When tetragonal InAg2La5 in No. 140 is calculated with DFT-r2SCAN, the formation energy is -0.31 eV/atom. When tetragonal Sn4Zn3PdBa2 in No. 115 is calculated with DFT-r2SCAN, the formation energy is -0.52 eV/atom. When Zr2V4Fe3C3 in C2/c is calculated with DFT-r2SCAN, the formation energy is -0.48 eV/atom. We ran DFT-r2SCAN on orthorhombic GaBiCaB2O7 in No. 35 and found that its formation energy is -2.42 eV/atom.